{"formula": "WSSe", "case": "neutral W vacancy defect in a sheet, 36-atom cell, from the pure elements", "xc": "DFT-PBE", "formation energy E_f [eV]": 5.72}
{"formula": "TaNbO5", "sg": "P2/m", "case": "neutral Nb vacancy, 28-atom cell, from the pure elements", "xc": "SevenNet-0 (machine-learned potential)", "formation energy E_f [eV]": 16.74}
{"formula": "tetragonal CaMnSi", "sg": "#129", "case": "neutral Si-on-Mn antisite defect, 24-atom cell, from the pure elements", "xc": "DFT-PBE", "formation energy E_f [eV]": 0.36}
{"formula": "tetragonal LaPd2Ge2", "sg": "#139", "case": "neutral O interstitial, 25-atom cell, from the pure elements", "xc": "DFT-PBE", "formation energy E_f [eV]": -1.92}
{"formula": "Mg3H4O5", "sg": "P-3m1", "case": "neutral H vacancy (site 1 of 2), 48-atom cell, from the pure elements", "xc": "SevenNet-l3i5 (machine-learned potential)", "remark": "doubtful: it includes the strain energy of another functional's geometry", "formation energy E_f [eV]": 2.53}
{"formula": "Hf2S3Se", "case": "neutral Hf vacancy defect (next to 5 S and 1 Se) in a sheet, 36-atom cell, from the pure elements", "xc": "DFT-PBEsol", "formation energy E_f [eV]": 6.56}
{"formula": "orthorhombic SnGeO4", "sg": "#31", "case": "neutral Ge vacancy defect, 24-atom cell, from the pure elements", "xc": "DFT-PBE", "formation energy E_f [eV]": 10.97}
{"formula": "orthorhombic Hf4CN3", "sg": "#65", "case": "neutral C vacancy defect, 32-atom cell, from the pure elements", "xc": "rev-vdW-DF2", "remark": "doubtful: it includes the strain energy of another functional's geometry", "formation energy E_f [eV]": 2.56}
{"formula": "rhombohedral Ba2LaTaO6", "sg": "#148", "case": "neutral O vacancy defect, 30-atom cell, from the pure elements", "xc": "DFT-PBE", "remark": "doubtful: it includes the strain energy of another functional's geometry", "formation energy E_f [eV]": 6.45}
{"formula": "tetragonal WMoCuAl5", "sg": "#123", "case": "neutral Mo-on-Cu antisite defect, 32-atom cell, from the pure elements", "xc": "DFT-PBEsol", "remark": "doubtful: it includes the strain energy of another functional's geometry", "formation energy E_f [eV]": 1.18}
{"formula": "orthorhombic Rb2MnS2", "sg": "#72", "case": "neutral H interstitial, 30-atom cell, from the pure elements", "xc": "DFT (r2SCAN)", "remark": "not the ground state", "formation energy E_f [eV]": 1.10}
{"formula": "tetragonal RuAl2", "sg": "#139", "case": "neutral Al-on-Ru antisite defect, under -0.5% of biaxial strain in the (001) plane, 27-atom cell, Ru-rich", "xc": "MACE-MPA-0 (machine-learned potential)", "formation energy E_f [eV]": 4.14}
{"formula": "zinc-blende ZnS", "sg": "F-43m", "case": "neutral Cu interstitial, 32-atom cell, Zn-rich", "xc": "DFT-PBE", "formation energy E_f [eV]": 2.92}
{"formula": "Ge3Si3N8", "sg": "C2", "case": "neutral N vacancy (site 4 of 4), 28-atom cell, from the pure elements", "xc": "LAK", "remark": "doubtful: it includes the strain energy of another functional's geometry", "formation energy E_f [eV]": 4.71}
{"formula": "monoclinic YLuTa2O8", "sg": "#5", "case": "neutral Ta interstitial, 24-atom cell, from the pure elements", "xc": "DFT-PBEsol", "formation energy E_f [eV]": 4.55}
{"formula": "ilmenite-type MgGeO3", "sg": "R-3", "case": "neutral O vacancy, 40-atom cell, from the pure elements", "xc": "WC", "remark": "doubtful: it includes the strain energy of another functional's geometry", "formation energy E_f [eV]": 4.81}